Simulation summary

According to r2SCAN, triclinic Cd2 Mg3 O6 Zn1 (space group P1) has a shear modulus (Hill average) of 36.19 GPa, a Young's modulus (Hill average) of 98.78 GPa, a Poisson's ratio (Hill average) of 0.365, a longitudinal speed of sound in a polycrystal of 5.923 km/s and a transverse speed of sound in a polycrystal of 2.734 km/s.

At the PET-OMAD-S (machine-learned potential) level, rhombohedral N2 V1 Zn1 (space group R-3m) shows a shear modulus (Hill average) of 73.66 GPa, a Young's modulus (Hill average) of 200.7 GPa, an elastic constant C11 of 422.4 GPa, an elastic constant C12 of 128.0 GPa, an elastic constant C13 of 171.6 GPa and an elastic constant C33 of 398.5 GPa.

According to MACE-MPA-0 (machine-learned potential), trigonal Al2 Se3 Te1 Tl2 (space group P3m1) has a shear modulus (Hill average) of 17.72 GPa, a Young's modulus (Hill average) of 45.86 GPa, an elastic constant C11 of 66.89 GPa, an elastic constant C12 of 26.41 GPa, an elastic constant C13 of 25.19 GPa and an elastic constant C33 of 49.88 GPa.

According to PET-OMAD-S (machine-learned potential), tetragonal Ag2 Sb1 Ti1 (space group P4/mmm) has a shear modulus (Hill average) of 39.87 GPa, a Young's modulus (Hill average) of 105.8 GPa, an elastic constant C11 of 143.3 GPa, an elastic constant C12 of 101.6 GPa, an elastic constant C13 of 75.26 GPa and an elastic constant C33 of 134.8 GPa.

At the PET-OMat-S (machine-learned potential) level, trigonal Cu2 Mg3 Si2 Zn1 (space group P3m1) shows a shear modulus (Hill average) of 24.35 GPa, a Young's modulus (Hill average) of 64.63 GPa, an elastic constant C11 of 130.1 GPa, an elastic constant C12 of 71.74 GPa, an elastic constant C13 of 45.49 GPa and an elastic constant C33 of 54.75 GPa.

At the MACE-MPA-0 (machine-learned potential) level, BaPt3Ni2 (space group P6/mmm) shows a shear modulus (Hill average) of 56.43 GPa, a Young's modulus (Hill average) of 148.1 GPa, an elastic constant C11 of 191.6 GPa, an elastic constant C12 of 87.95 GPa, an elastic constant C13 of 99.59 GPa and an elastic constant C33 of 236.7 GPa.

At the PET-OMat-S (machine-learned potential) level, orthorhombic Al1 Ga1 In1 N3 (space group Pmm2) shows a shear modulus (Hill average) of 88.48 GPa, a Young's modulus (Hill average) of 222.9 GPa, a Poisson's ratio (Hill average) of 0.260, a Vickers hardness (empirical estimate) of 13.36 GPa, a longitudinal speed of sound in a polycrystal of 7.012 km/s and a transverse speed of sound in a polycrystal of 3.995 km/s.

According to SevenNet-0 (machine-learned potential), Hf2NiAu (space group P4mm) has a shear modulus (Hill average) of 22.91 GPa, a Young's modulus (Hill average) of 65.76 GPa, an elastic constant C11 of 207.8 GPa, an elastic constant C12 of 176.7 GPa, an elastic constant C13 of 149.4 GPa and an elastic constant C33 of 176.3 GPa.

At the PBEsol level, Zr3IrRh2Zn3 (space group P-62m) shows a shear modulus (Hill average) of 40.78 GPa, a Young's modulus (Hill average) of 112.5 GPa, an elastic constant C11 of 236.5 GPa, an elastic constant C12 of 147.3 GPa, an elastic constant C13 of 145.9 GPa and an elastic constant C33 of 145.8 GPa.

At the SevenNet-l3i5+D3(BJ) (machine-learned potential) level, cubic Cu1 F6 Nb1 (space group Fm-3m) shows a shear modulus (Hill average) of 12.53 GPa, a Young's modulus (Hill average) of 34.22 GPa, an elastic constant C11 of 72.45 GPa, an elastic constant C12 of 27.17 GPa, an elastic constant C44 of 8.25 GPa and a Poisson's ratio (Hill average) of 0.365.

At the rVV10 level, monoclinic Co1 Ge2 I6 (space group C2/m) shows a shear modulus (Hill average) of 9.61 GPa, a Young's modulus (Hill average) of 24.86 GPa, a largest spin moment on one atom of 2.383 μB and a Poisson's ratio (Hill average) of 0.294.

At the PBEsol level, rhombohedral Cd2 Mg1 O5 Zn2 (space group R3m) shows a shear modulus (Hill average) of 28.45 GPa, a Young's modulus (Hill average) of 78.97 GPa, an elastic constant C11 of 152.4 GPa, an elastic constant C12 of 95.17 GPa and an elastic constant C13 of 90.04 GPa.

According to PET-OMat-S (machine-learned potential), TiRuNiAl (space group F-43m) has a shear modulus (Hill average) of 53.17 GPa, a Young's modulus (Hill average) of 145.6 GPa, an elastic constant C11 of 211.7 GPa, an elastic constant C12 of 172.4 GPa, an elastic constant C44 of 100.8 GPa and a Poisson's ratio (Hill average) of 0.369.

At the PET-MAD-S 1.6+D3(BJ) (machine-learned potential) level, orthorhombic Cl3 H1 Rb4 (space group Cmmm) shows a shear modulus (Hill average) of 9.44 GPa, a Young's modulus (Hill average) of 23.62 GPa, a Poisson's ratio (Hill average) of 0.250, a longitudinal speed of sound in a polycrystal of 3.195 km/s, a transverse speed of sound in a polycrystal of 1.843 km/s and an elastic Debye temperature of 188.9 K.

At the PET-OMat-S (machine-learned potential) level, rhombohedral Cd4 Mg1 Se1 Te4 (space group R3m) shows a shear modulus (Hill average) of 12.81 GPa, a Young's modulus (Hill average) of 34.37 GPa, an elastic constant C11 of 57.19 GPa, an elastic constant C12 of 27.52 GPa, an elastic constant C13 of 23.60 GPa and an elastic constant C33 of 60.44 GPa.

At the PET-OMat-S (machine-learned potential) level, orthorhombic Co1 Cu4 Fe1 Ta2 (space group Cmmm) shows a shear modulus (Hill average) of 46.42 GPa, a Young's modulus (Hill average) of 128.7 GPa, a Poisson's ratio (Hill average) of 0.386, a longitudinal speed of sound in a polycrystal of 4.609 km/s, a transverse speed of sound in a polycrystal of 1.985 km/s and an elastic Debye temperature of 284.9 K.

According to PET-MAD-S 1.6+D3(BJ) (machine-learned potential), orthorhombic Al1 Ca1 Ga1 Po4 (space group I222) has a shear modulus (Hill average) of 14.05 GPa, a Young's modulus (Hill average) of 35.97 GPa, a Poisson's ratio (Hill average) of 0.280, a longitudinal speed of sound in a polycrystal of 2.568 km/s, a transverse speed of sound in a polycrystal of 1.419 km/s and an elastic Debye temperature of 146.7 K.

According to MACE-MPA-0 (machine-learned potential), Hg3Mg3Se5Te (space group P3m1) has a shear modulus (Hill average) of 14.25 GPa, a Young's modulus (Hill average) of 38.10 GPa, an elastic constant C11 of 59.01 GPa, an elastic constant C12 of 33.36 GPa, an elastic constant C13 of 25.34 GPa and an elastic constant C33 of 64.07 GPa.

At the PET-OMAD-S (machine-learned potential) level, cubic Co2 Ge3 Si1 (space group Pn-3m) shows a shear modulus (Hill average) of 56.80 GPa, a Young's modulus (Hill average) of 151.6 GPa, a highest zone-centre vibration of the computed cell of 298.5 cm⁻¹, an energy of mixing from CoSi2 and CoGe2 in the Fm-3m structure of 25.18 meV/atom, a Poisson's ratio (Hill average) of 0.334 and a longitudinal speed of sound in a polycrystal of 5.614 km/s.

At the r2SCAN level, Cs3KGaI5 (space group P1) shows a shear modulus (Hill average) of 4.07 GPa, a Young's modulus (Hill average) of 10.51 GPa, a highest zone-centre vibration of the computed cell of 107.5 cm⁻¹, an energy of mixing from K4GaI5 and Cs4GaI5 in the I4 structure of 7.155 meV/atom, a Poisson's ratio (Hill average) of 0.293 and a longitudinal speed of sound in a polycrystal of 1.960 km/s.

At the PBEsol level, monoclinic Ge1 S1 Sn1 Te1 (space group Pm) shows a shear modulus (Hill average) of 18.14 GPa, a Young's modulus (Hill average) of 46.81 GPa, a Poisson's ratio (Hill average) of 0.290, a longitudinal speed of sound in a polycrystal of 3.374 km/s, a transverse speed of sound in a polycrystal of 1.835 km/s and an elastic Debye temperature of 203.0 K.

At the PET-MAD-S 1.6 (machine-learned potential) level, tetragonal Pb1 S5 Sr4 (space group I4/mmm) shows a shear modulus (Hill average) of 34.28 GPa, a Young's modulus (Hill average) of 84.82 GPa, an elastic constant C11 of 97.65 GPa, an elastic constant C12 of 45.51 GPa, an elastic constant C13 of 19.07 GPa and an elastic constant C33 of 121.5 GPa.

According to PET-OMat-S (machine-learned potential), tetragonal Mo1 Sc2 W1 (space group P4mm) has a shear modulus (Hill average) of 53.27 GPa, a Young's modulus (Hill average) of 134.7 GPa, an elastic constant C11 of 220.8 GPa, an elastic constant C12 of 62.49 GPa, an elastic constant C13 of 53.22 GPa and an elastic constant C33 of 118.6 GPa.

At the SevenNet-0 (machine-learned potential) level, tetragonal Ga1 O2 Te1 Y1 (space group P4mm) shows a shear modulus (Hill average) of 22.25 GPa, a Young's modulus (Hill average) of 60.20 GPa, an elastic constant C11 of 101.6 GPa, an elastic constant C12 of 71.74 GPa, an elastic constant C13 of 37.46 GPa and an elastic constant C33 of 119.0 GPa.